Calculated properties

K2LiInBi2 in No. 72; r2SCAN+rVV10; average K vibrational frequency ωav 102 cm^-1; average Li vibrational frequency ωav 251 cm^-1; average In vibrational frequency ωav 104 cm^-1; average Bi vibrational frequency ωav 66 cm^-1
FePO4 in No. 63; r2SCAN+U; average Fe vibrational frequency ωav 235 cm^-1; average P vibrational frequency ωav 635 cm^-1; average O vibrational frequency ωav 523 cm^-1
ZnMnSn2O6 in No. 146; r2SCAN+U; average Zn vibrational frequency ωav 158 cm^-1; average Mn vibrational frequency ωav 191 cm^-1; average Sn vibrational frequency ωav 210 cm^-1; average O vibrational frequency ωav 440 cm^-1
Mg2Mn(PO4)2 in No. 14; r2SCAN+U; average Mg vibrational frequency ωav 339 cm^-1; average Mn vibrational frequency ωav 188 cm^-1; average P vibrational frequency ωav 651 cm^-1; average O vibrational frequency ωav 515 cm^-1
CuFe2(AsO4)2(OH)2 in P-1; r2SCAN+U; average Cu vibrational frequency ωav 207 cm^-1; average Fe vibrational frequency ωav 251 cm^-1; average H vibrational frequency ωav 1657 cm^-1; average As vibrational frequency ωav 328 cm^-1; average O vibrational frequency ωav 461 cm^-1
Na5ErMo4O16 in No. 88; r2SCAN meta-GGA; average Na vibrational frequency ωav 187 cm^-1; average Er vibrational frequency ωav 128 cm^-1; average Mo vibrational frequency ωav 290 cm^-1; average O vibrational frequency ωav 439 cm^-1
CaBi2PdO6 in R3; r2SCAN meta-GGA; average Ca vibrational frequency ωav 257 cm^-1; average Bi vibrational frequency ωav 93 cm^-1; average Pd vibrational frequency ωav 261 cm^-1; average O vibrational frequency ωav 377 cm^-1
SrZnCl4 in No. 88; r2SCAN+rVV10; average Sr vibrational frequency ωav 110 cm^-1; average Zn vibrational frequency ωav 151 cm^-1; average Cl vibrational frequency ωav 167 cm^-1